Calculated properties

Formula & Space group & System & Method & Result \\
\hline
HfVSi2O7 & C2 & - & r²SCAN & calculated band gap 1.90 eV \\
Ba3PtO4 & I4/mmm & -0.5% biaxial strain in the (001) plane & r2SCAN+SOC & calculated band gap 1.94 eV \\
rhombohedral RbScTe$_{2}$ & R$\bar{3}$m & uniaxially strained by +0.5% along [1$\bar{1}$00] & r²SCAN & lattice constant a 4.347 Å; cell length c 25.30 Å; ρ 4.654 g/cm³; mean nearest-neighbour (NN) spacing 3.134 Å; shortest Te–neighbor distance in the first coordination shell 2.971 Å; maximum first-shell Te–neighbour separation r$_{max}$ 2.978 Å \\
tetragonal Ag$_{2}$PbS$_{4}$Zn & I$\bar{4}$ & - & ωB97X & calculated E$_{g}$^dir 5.375 eV \\